Calculated properties

Within SevenNet-l3i5+D3(BJ) (machine-learned potential), SnPt2S6 in P-31m is found to have a lowest optical phonon at the zone centre (negative if imaginary) of 68.13 cm⁻¹. SnPb3Ge4 in P-43m was studied in MACE-MPA-0 (machine-learned potential), where its lowest optical phonon at the zone centre (negative if imaginary) equals 30.81 cm⁻¹. Within PET-OMAD-S+D3(BJ) (machine-learned potential), HfSi3C4 in R3m is found to have a lowest optical phonon at the zone centre (negative if imaginary) of 58.12 cm⁻¹. PtCu5 in P-3m1 was studied in EAM (force field), where its lowest optical phonon at the zone centre (negative if imaginary) equals 41.32 cm⁻¹. Within PET-OMAD-S (machine-learned potential), HfRuN2 in P-6m2 is found to have a lowest optical phonon at the zone centre (negative if imaginary) of -389.2 cm⁻¹. Within PET-OMat-S (machine-learned potential), Ag3Cu3In2 in Pmm2 is found to have a lowest optical phonon at the zone centre (negative if imaginary) of 62.59 cm⁻¹. Within DFT (PBE), SrAl2TiO6 in R32 is found to have a lowest optical phonon at the zone centre (negative if imaginary) of -317.4 cm⁻¹. InOF in Fddd (shear strain of +4.5% between the [100] and [010] directions) was studied in PET-OMat-S (machine-learned potential), where its lowest optical phonon at the zone centre (negative if imaginary) equals -31.64 cm⁻¹.